First-principles data

H2SO5-induced Si–C bond oxidation in aqueous medium for a cluster mimicking low-k SiOC:H (Si(OH)2F-CH3), microsolvated with 3 more H2O, 1 mol/L etchant, pre-formed etchant complex, alternative route, oxidation in several steps
functional: PBE0-D3(BJ)/SMD//B3LYP-D4
remark: this method missed its lab check
activation free energy at 25 °C (largest rise from the reactants or any earlier minimum): 124.6 kJ mol⁻¹

H3O⁺-assisted Si–O scission of Si(NH2)(OH)2-OSiH3 (SiON cluster model) by H3PO4 in water, explicit solvation by 3 extra waters, 1 molar etchant in preassociated form, associative channel, distinct from the lowest channel identified
functional: LC-ωPBE-D3(BJ)/SMD//B3LYP-D4
remark: this method missed its lab check
activation free energy at 25 °C (largest rise from the reactants or any earlier minimum): 54.2 kJ mol⁻¹

aqueous-phase reaction of HF and H3O⁺ with the Si cluster model SiH2(OH)-SiH3 that breaks the Si–Si bond, explicit solvation by 3 extra waters, 1 molar etchant in preassociated form, associative channel, distinct from the lowest channel identified
functional: PBE0-D3(BJ)/SMD//B3LYP-D4
remark: this method missed its lab check
activation free energy at 25 °C (largest rise from the reactants or any earlier minimum): 105.9 kJ mol⁻¹

H3PO4-induced splitting of SiF3-OSiF3 (SiO2 model cluster) at its Si–O bond under aqueous conditions, explicit solvation by 3 further H2O, 1 mol dm⁻³ etchant, by an associative mechanism
functional: LC-ωPBE-D3(BJ)/SMD//B3LYP-D4
remark: this method missed its lab check
activation free energy at 25 °C (largest rise from the reactants or any earlier minimum): 40.3 kJ mol⁻¹
log10 of the per-bond transition state theory rate in s⁻¹ at 25 °C in 1 M etchant: 5.7

aqueous cleavage of the Ge-Ge bond of GeH2-Ge on an edge of a ten-atom cage cut from germanium and capped with H, as on a (100) face (a cluster model of germanium) by HF, microsolvated by 3 extra waters, 1 mol/L etchant, direct reaction without forming an adduct, not the most favorable path found
functional: r²SCAN-D4/SMD//B3LYP-D4
remark: this method missed its lab check; ωB97M-V's barriers for Ge and SiGe are far above those from measured etch rates
activation free energy at 25 °C (largest rise from the reactants or any earlier minimum): 165.8 kJ mol⁻¹

Si-Si back-bond oxidation of edge Si(OH)2-Si on an H-saturated Si10 cluster mimicking a (100) silicon face, by H2O2 and F⁻ in water, microsolvated with 3 more H2O, 1 mol/L etchant, pre-formed etchant complex, alternative route, oxidation in several steps
functional: PBE0-D3(BJ)/SMD//B3LYP-D4
remark: this method missed its lab check
activation free energy at 25 °C (largest rise from the reactants or any earlier minimum): 63.2 kJ mol⁻¹

the aqueous cleavage of the Si-N bond of Si(NH2)2(OH)-N(SiH3)2 (a cluster model of silicon nitride) by F⁻ with NH4⁺, 3 further explicit waters, etchant at 1 mol/L, its parts already together, associative path
functional: LC-ωPBE-D3(BJ)/SMD//B3LYP-D4
remark: this method missed its lab check; probably overstates the barrier, as another protonated group would leave first; ωB97M-V's Si-N barriers are far below those from measured etch rates
activation free energy at 25 °C (largest rise from the reactants or any earlier minimum): 69.9 kJ mol⁻¹
log10 k (Eyring, per bond, k in s⁻¹, 25 °C, 1 M preassociated etchant): 0.5

Hf-O bond breaking in the cluster Hf(OH)3-OAl(OH)2(H2O), modelling doped or mixed HfO2, by HF2⁻ in aqueous solution, plus 3 explicit H2O, etchant conc. 1 M, route beginning with attachment of the incoming group to the metal
functional: PBE0-D3(BJ)/SMD//B3LYP-D4
remark: this method missed its lab check; the metal has fewer neighbors than in many solids, so may react far more easily than its film; the metal may hold too few waters; ωB97M-V's barriers on metals are below measured ones; forms with a further bridge, which can be much lower, were left out
activation free energy at 25 °C (largest rise from the reactants or any earlier minimum): 43.3 kJ mol⁻¹
log10 of the per-bond transition state theory rate in s⁻¹ at 25 °C in 1 M etchant: 5.2

aqueous-phase attack of the H2PO4⁻ ion that cleaves the Si–N bond of Si(NH2)2(OH)-NH2 (a cluster representing silicon nitride), explicit solvation by 3 further H2O, 1 mol dm⁻³ etchant, by an associative mechanism
functional: PBE0-D3(BJ)/SMD//B3LYP-D4
remark: this method missed its lab check; ωB97M-V's Si-N barriers are far below those from measured etch rates
activation free energy at 25 °C (largest rise from the reactants or any earlier minimum): 25.4 kJ mol⁻¹
log10 of the per-bond transition state theory rate in s⁻¹ at 25 °C in 1 M etchant: 8.4

oxidation of the Si-Si bond in the silicon cluster model SiHF2-SiH3 by aqueous H2O2/NH3, 3 additional explicit water molecules, 1 M preassociated etchant, stepwise oxidation
functional: r²SCAN-D4/SMD//B3LYP-D4
remark: this method missed its lab check
activation free energy at 25 °C (largest rise from the reactants or any earlier minimum): 24.0 kJ mol⁻¹
log10 k (Eyring, per bond, k in s⁻¹, 25 °C, 1 M preassociated etchant): 8.6

Si-Ge hydrolysis step in acidic wet etching of SiGe (modeled by the SiH3-GeH3 cluster) with aqueous H3O⁺, microsolvated by 3 additional H2O, c(etchant) = 1 mol/L, direct path without an adduct
functional: PBE0-D3(BJ)/SMD//B3LYP-D4
remark: this method missed its lab check; probably too high, as the hydronium must stay beside the bond; ωB97M-V's barriers for Ge and SiGe are far above those from measured etch rates
activation free energy at 25 °C (largest rise from the reactants or any earlier minimum): 155.6 kJ mol⁻¹
log10 of the per-bond transition state theory rate in s⁻¹ at 25 °C in 1 M etchant: -14.5

aqueous cleavage of the Si-O bond of Si(OH)3-OC(O)CH3 (a cluster model of deposited SiO2) by HF with H3O⁺, reactants plus 3 explicit H2O, preformed etchant complex conc. 1 M, associative mechanism
functional: PBE0-D3(BJ)/SMD//B3LYP-D4
remark: this method missed its lab check
activation free energy at 25 °C (largest rise from the reactants or any earlier minimum): 48.4 kJ mol⁻¹
log10 k (Eyring, per bond, k in s⁻¹, 25 °C, 1 M preassociated etchant): 4.3